Calculated properties

Formula	Symmetry	System	Theory	Remark	Result
lautite (CuAsS)	-	chlorine at the sulfur position (Cl$_{\mathrm{S}}$), 1 in 8	DFT (PBEsol)	-	substitutional energy 0.41 eV
Ga4 Mg1 Yb1(11-20)	P-6m2	10.9 Å film	DFT (PBEsol)	-	E$_{surf}$ 1.07 J/m2
Bi1 Ca2 Mn1 O6(010)	C2/m	5.6 Å film	MACE-MPA-0 (machine-learned potential)	not the ground state	E$_{surf}$ 0.85 J/m2
Bi1 Sb2 Te4	R-3m	-	BEEF-vdW	-	volume per atom 35.2 A^3/atom
L12 Ni$_{3}$In	-	manganese at the indium position (Mn$_{\mathrm{In}}$), 1 in 8	DFT (PBEsol)	-	DOS near E$_{F}$ (about ±0.4 eV) 1.145 states/eV per atom; net spin magnetic moment per cell 8.124 Bohr magnetons; maximum spin magnetic moment on a single atom 2.838 Bohr magnetons
Al6 Cu1 Ni1 Pt2(11-20)	P3m1	8.3 Å film	HSE03	doubtful: it includes the strain energy of another functional's geometry	E$_{surf}$ 1.51 J/m2
Ag1 Mn1 Pt2	P4/mmm	-	r2SCAN+rVV10	-	DOS near E$_{F}$ (about ±0.4 eV) 0.475 states/eV per atom; maximum spin magnetic moment on a single atom 4.080 Bohr magnetons
Mo2 Re2 S5 Te3	Pm	neutral tellurium monovacancy (V$_{\mathrm{Te}}$) (site 1 of 3), 48-atom cell	r2SCAN+rVV10	doubtful: the cells may differ in a second way, such as a distortion that only some of them made, so their differences needn't come from the stated change	DOS near E$_{F}$ (about ±0.4 eV) 0.349 states/eV per atom